Computed values

orthorhombic ZnHg2CdS4 (space group Ama2, No. 40) by SevenNet-0 (machine-learned potential) → formation energy per atom -0.40 eV atom⁻¹
MoPt2-type Pt2V (space group Immm, No. 71) by optB88-vdW → electronic density of states near the Fermi level (within about 0.2 eV) 0.698 states/eV per atom, Fermi velocity averaged over the Fermi surface 4.615 10⁵ m/s
C40 chromium disilicide (space group P6222, No. 180), uniaxial strain ε = -0.5% along [0001] by r2SCAN → avg. transverse strain ε_T 0.111 %
WRu4Al3 (space group I4/mmm) by PBEsol → electronic density of states near the Fermi level (within about 0.2 eV) 0.342 states/eV per atom, arithmetic mean of the Voigt and Reuss shear moduli 130.7 GPa, VRH Young's modulus 334.1 GPa, C11 431.8 GPa, C12 161.0 GPa, C13 163.3 GPa